surface-hydroxylated α-Al₂O₃(0001) with bridge-bonded OH at an areal density of 15.3 nm⁻², band of the antisymmetric C-H stretch of CH3 bonded to C (mixed with the antisymmetric C-H stretch of CH2 bonded to C and Zn; 2 modes per cell) at the reacting site after the step O-SiMe3* + ZnEt2 → O-ZnEt* + SiMe3Et (earlier: SiMe3(NMe2) binds at O-H and loses NMe2 as HNMe2), cell area 1.4 nm²
functional: rev-vdW-DF2
remark: the product may have lower forms
mean length of the stretching bonds: 1.105 Å

hydroxylated (101) face of α-cristobalite SiO₂ with 4.9 OH nm⁻² present as single silanols, band of the O-H stretch of OH bonded to Si (one mode per cell) at the reacting site before the step B-O-H* + HfCl4 → B-O-HfCl3* + HCl (earlier: BCl3 binds at O-H and loses Cl as HCl, then H2O replaces the grafted group's Cl with OH, releasing HCl (twice)), cell area 1.6 nm²
functional: DFT-PBEsol
mean length of the stretching bonds: 0.976 Å

amorphous HfO2 with 6.7 OH per nm², band of the antisymmetric Hf-O stretch of OH bonded to two Hf (the lower in wavenumber of 2 such; one mode per cell) at the reacting site before the step O-HfCl3* + H2O → O-HfCl2(OH)* + HCl (earlier: HfCl4 binds at O-H and loses Cl as HCl), 1.2 nm² cell
functional: DFT-PBEsol
remark: one small patch, and a learned potential made the glass
mean length of the stretching bonds: 2.115 Å

β-Si3N4(0001) with 6.0 NH2 and 6.0 NH per nm², band of the N-H stretch of weakly hydrogen-bonded NH bonded to Hf and Si (one mode per cell) at the reacting site after the step N-Hf(NH2)(NEtMe)2* + NH3 → N-Hf(NH2)2(NEtMe)* + HNEtMe (earlier: Hf(NEtMe)4 binds at N-H and loses NEtMe as HNEtMe, then NH3 replaces the grafted group's NEtMe with NH2, releasing HNEtMe), 1.5 nm² cell
functional: rev-vdW-DF2
remark: the product may have lower forms
mean length of the stretching bonds: 1.024 Å

amorphous InGaZnO4 with 6.9 OH per nm², band of the antisymmetric C-H stretch of CH3 bonded to Al (4 modes per cell) at the reacting site before the step O-H* + O-AlMe2* → (O)2AlMe* + CH4 (earlier: AlMe3 monomer binds at O-H and loses Me as CH4), 1.2 nm² cell
functional: DFT-PBEsol
remark: one small patch, and a learned potential made the glass
mean length of the stretching bonds: 1.107 Å

Si(110) slab with H atoms on the remaining surface sites, band of the Si-N stretch of NH2 bonded to Si (one mode per cell) at the reacting site after the step NH3(g) → NH2* + H* (at two bonded surface atoms (bare Si and bare Si)), cell area 1.3 nm²
functional: r2SCAN+rVV10
remark: the product may have lower forms
mean length of the stretching bonds: 1.730 Å
Cartesian force constant between the bond's two atoms (along the bond): 21.3 eV/Å²